Simulation summary

YbAgGe (P-62m, no. 189)
functional: r2SCAN meta-GGA
Yb 5d partial density of states at the Fermi level per eV per Yb atom: 0.45
Yb 4f partial density of states at the Fermi level per eV per Yb atom: 3.77
Ag 4d partial density of states at the Fermi level per eV per Ag atom: 0.12
Ge 4s partial density of states at the Fermi level per eV per Ge atom: 0.016
Ge 4p partial density of states at the Fermi level per eV per Ge atom: 0.73

EuFe2Al8 (Pbam, no. 55)
functional: r2SCAN meta-GGA
Eu 5d partial density of states at the Fermi level per eV per Eu atom: 0.21
Eu 4f partial density of states at the Fermi level per eV per Eu atom: 0.60
Fe 3d partial density of states at the Fermi level per eV per Fe atom: 0.73
Al 3p partial density of states at the Fermi level per eV per Al atom: 0.20

Ba4Au3Si20 (Pm-3n)
functional: r2SCAN meta-GGA
Ba 5d partial density of states at the Fermi level per eV per Ba atom: 0.28
Au 5d partial density of states at the Fermi level per eV per Au atom: 0.20
Si 3p partial density of states at the Fermi level per eV per Si atom: 0.32

Sc2Pt2Al (C2/c, no. 15)
functional: r2SCAN meta-GGA
Sc 3d partial density of states at the Fermi level per eV per Sc atom: 0.79
Pt 5d partial density of states at the Fermi level per eV per Pt atom: 0.15
Al 3p partial density of states at the Fermi level per eV per Al atom: 0.52